We ran HSE06 ΔSCF on r²SCAN+rVV10 geometries on an O atom (in C4H10BO2; bonded to B and C; one of 2 alike) of the adsorbed product of the step O-H* + B(OEt)3 → O-B(OEt)2* + EtOH on α-cristobalite SiO₂(101) with 4.9 Q³ silanols/nm² (coverage 0.61 per nm²) (remark: its lab check passed, but had no case like this; the product may have lower forms) and found that its O 1s binding energy (referenced to the vacuum level of the adsorbate-free surface, calibrated to one measured line) is 538.03 eV and its ΔBE(O 1s) vs. the substrate peak is 0.08 eV.
We ran r²SCAN ΔSCF on r²SCAN+rVV10 geometries on a surface O atom (bonded to Hf, and to Hf of the adsorbate; 0.7 Å above the adsorbate-free surface's top heavy atom) beside the adsorbed product of the step O-H* + (O)2HfCl2* → (O)3HfCl* + HCl (earlier: HfCl4 binds at O-H and loses Cl as HCl, then the grafted group loses Cl as HCl to another O-H) on hydroxylated monoclinic HfO2(001), with 7.6 bridging OH per nm² (coverage 0.95 per nm²) (remark: its lab check passed, but had no case like this; the product may have lower forms) and found that its O 1s binding energy (referenced to the vacuum level of the adsorbate-free surface, calibrated to one measured line) is 534.42 eV, its ΔBE(O 1s) vs. the substrate peak is -0.88 eV, its O 1s initial-state shift vs. the substrate line is -0.98 eV and its final-state relaxation term in BE(O 1s) − BE(substrate O 1s) is 0.10 eV.